## Sr₂YLaIr in P4/mmm
r²SCAN results
density of states within about 0.2 eV of the Fermi level: 0.962 states/eV per atom
Drude plasma energy (mean over directions): 2.547 eV
Drude plasma energy (in the basal plane): 2.575 eV
Drude plasma energy (along c): 2.490 eV
resistivity times mean free path, ρλ (mean over directions): 29.74 10⁻¹⁶ Ω m²
resistivity times mean free path, ρλ (in the basal plane): 29.57 10⁻¹⁶ Ω m²

## Zn2N in Pnnm
DFT-LDA results
density of states within about 0.2 eV of the Fermi level: 0.347 states/eV per atom

## Au2CdPbS2Se2 in Fmm2, on the lattice of Ag2CdPbS2Se2
r2SCAN+D3(BJ) results
density of states within about 0.2 eV of the Fermi level: 0.387 states/eV per atom

## Sr₂Fe₂OS₂Cl₂ in I4/mmm, uniaxially strained by +2% along [001]
optB86b-vdW results
density of states within about 0.2 eV of the Fermi level: 0.392 states/eV per atom
spin polarisation near the Fermi level: -79.83 %
largest spin moment on one atom: 3.465 μB

## CoVO₃ in R3̄
SCAN+rVV10 results
density of states within about 0.2 eV of the Fermi level: 0.844 states/eV per atom
spin polarisation near the Fermi level: -17.40 %
largest spin moment on one atom: 1.624 μB

## TaIr₂Ga in I4/mmm
GGA-PBEsol results
density of states within about 0.2 eV of the Fermi level: 0.274 states/eV per atom
mean Fermi velocity: 4.072 10⁵ m/s
shear modulus (Hill average): 88.65 GPa
Young's modulus (Hill average): 240.5 GPa
elastic constant C11: 343.5 GPa
elastic constant C12: 266.8 GPa

## Sc2PdAl6 in P-3m1, on the lattice of Y2PdAl6
GGA-PBEsol results
density of states within about 0.2 eV of the Fermi level: 0.515 states/eV per atom

## WGe₂ in I4/mmm, uniaxially strained by -1% along [110]
optB88-vdW results
density of states within about 0.2 eV of the Fermi level: 0.326 states/eV per atom
mean Fermi velocity: 4.567 10⁵ m/s
energy relative to the unstrained cell: 1.620 meV/atom
uniaxial stress, positive in tension: -3.375 GPa